tetragonal Ti2FeCoSb2 (P-4m2)
functional: r2SCAN+rVV10
density of states within about 0.4 eV of the Fermi energy: 0.364 states/eV per atom
spin polarization near the Fermi level: -71.57 %
maximum local spin moment: 1.772 Bohr magnetons

monoclinic Sc2NO (C2/c)
functional: WC
density of states within about 0.4 eV of the Fermi energy: 0.262 states/eV per atom

monoclinic ordered Sn0.125Ge0.75Si0.125 (Cm), neutral Sn-site vacancy (next to 2 Ge and 2 Si), supercell of 32 atoms
functional: HSE06 hybrid DFT
density of states within about 0.4 eV of the Fermi energy: 0.116 states/eV per atom

monoclinic Ca4MgSn3 (C2/c), neutral N interstitial, supercell of 32 atoms
functional: DFT-LDA
density of states within about 0.4 eV of the Fermi energy: 0.546 states/eV per atom